Simulation summary

| formula | symmetry | case | method | remark | result |
|---|---|---|---|---|---|
| potassium thiotellurite | Cc | - | PBEsol | - | lowest zone-center optical phonon frequency (negative if imaginary) 52.26 cm-1; orientationally averaged electronic relative permittivity ε_r,∞ 4.309; direction-averaged n(0) 2.076 |
| GaAl3PAs3 | Amm2 | +3% biaxial strain in the (001) plane | PBEsol+D3(BJ) | - | theoretical E_g^dir 0.850 eV |
| W3TiC2Si2 | P3m1 | - | PBEsol | - | unit-cell parameter a 3.096 Å; cell length c 12.16 Å; theoretical density 11.17 g cm⁻³; avg. NN distance r_NN 2.238 Å |
| Au₂GeTe₄Zn | I4̄ | - | r2SCAN+D3(BJ) | doubtful: it includes the strain energy of another functional's geometry | formation energy -0.14 eV per atom |
| AsBi₂GaIn₂ | Imm2 | - | r2SCAN | without LO-TO splitting | top zone-centre optical mode 209 cm-1 |
| Pd4Au3Al | I4/mmm | - | LDA | - | density of states within about 0.2 eV of the Fermi energy 0.206 states/eV per atom |
| GaInLi₂Se₂Te₂ | C2 | - | r2SCAN | - | lowest zone-center optical phonon frequency (negative if imaginary) 57.49 cm-1 |
| B₂TaW | C2 | - | PBEsol | - | density of states within about 0.4 eV of the Fermi energy 0.326 states/eV per atom; maximum zone-centre vibrational frequency of the computational cell 681.2 cm-1 |